Ba₂SrUO₆ [Fm-3m]; DFT-HSE06; calculated energy band gap: 4.23 eV